First-principles data

According to r²SCAN, a near-interface Zn vacancy with 2 added H in an amorphous HfO₂/amorphous InGaZn₄O₇ stack (2.2 angstroms inside the InGaZn₄O₇ (amorphous) from interface 1) (remark: one site in one model; the defect moves or rebonds away from this site; includes a wider rearrangement of the stack; the passivant doesn't stay bonded at the defect; not checked against measurements) has an E_bind (>0 if bound) with respect to 2 separate H_i at 5.8 Å inside a-InGaZn₄O₇, EF at the a-InGaZn₄O₇ valence-band maximum of 2.05 eV.